First-principles data

## copper manganese oxide CuMn3O8 in R-3m
r2SCAN+U+rVV10 results
reflection dip wavelength λ_dip: 560 nm
reflectivity at the bottom of the spectral dip: 22 %

## lithium lanthanum germanide Li2La2Ge3 in Cmcm
r²SCAN results
reflection dip wavelength λ_dip: 490 nm
reflectivity at the bottom of the spectral dip: 44 %

## intermetallic Y4RuGa12 in Im-3m
r²SCAN results
reflection dip wavelength λ_dip: 410 nm
reflectivity at the bottom of the spectral dip: 51 %

## calcium zinc gallium germanide CaZn2GaGe in Imm2
r²SCAN results
reflection dip wavelength λ_dip: 740 nm
reflectivity at the bottom of the spectral dip: 46 %

## intermetallic BaCaMgAu2 in I-4m2
r²SCAN results
reflection dip wavelength λ_dip: 660 nm
reflectivity at the bottom of the spectral dip: 63 %

## ordered RuGa0.5Al0.5 in P4/mmm
r²SCAN results
reflection dip wavelength λ_dip: 570 nm
reflectivity at the bottom of the spectral dip: 22 %

## intermetallic Sr4Au2Zn in R-3m
r²SCAN results
reflection dip wavelength λ_dip: 510 nm
reflectivity at the bottom of the spectral dip: 34 %

## intermetallic IrGa3 in Cmcm
r²SCAN results
reflection dip wavelength λ_dip: 490 nm
reflectivity at the bottom of the spectral dip: 46 %